DFT results

Formula; Symmetry; Case; Method; Theoretical Eg [eV]
Hf4Ta4MnRu7; P-43m, cubic; -; r2SCAN meta-GGA; 0.0
MgC2; P42/mnm, tetragonal; -; GW (G0W0@r2SCAN); 4.6
MgCd3Zn2S6; P3m1, trigonal; on the lattice of MgCd3Zn2Se6; HSE06 hybrid DFT; 2.1
MgSn2Zn3O6; P4mm, tetragonal; -; r2SCAN+rVV10; 0.0
Rb2Al2BiAsH2; Pm; -1.6% uniaxial strain along [010]; N12-SX; 2.1
C2Cl4N3P; Cmcm, orthorhombic; +1% biaxial strain in the (001) plane; optB86b-vdW; 3.8
C7H5Br2NO2; P-1; -3% uniaxial strain along [001]; HSE06+D3(BJ); 3.8
W2Co3Ag3; Amm2; -; MS1; 0.0